First-principles data

[r2SCAN+rVV10] α-cristobalite SiO2(101) with 4.9 single silanols per nm², band of the symmetric Ru-C stretch of CH bonded to two C and Ru (one mode per cell) at the reacting site before the step O-Ru(C5H5)* + H2O → O-Ru(OH)* + CpH (earlier: RuCp2 binds at O-H and loses Cp as CpH), 1.6 nm² cell (remark: such values missed their lab check in r2SCAN+rVV10; less sure, as it couples to atoms that were held): harmonic frequency = 433 cm-1, harmonic wavenumber after deuteration (H → D) = 408 cm-1
[HSE06 ΔSCF on r2SCAN+rVV10 geometries] hydroxylated m-HfO2(-111) surface with terminal OH, bridging OH and H2O coverages of 2.3, 2.3 and 2.3 nm⁻², surface Hf atom (bonded to 6 O, and to N of the adsorbate; 1.9 Å below the adsorbate-free surface's top heavy atom) beside intact adsorbed pyridine, areal coverage of 0.76 per square nanometer (remark: its lab check passed, but had no case like this; its calibration, in a metal, may not carry over; less sure for a transition metal in a compound): Hf 4f7/2 binding energy (referenced to the vacuum level of the adsorbate-free surface, calibrated to one measured line) = 21.07 eV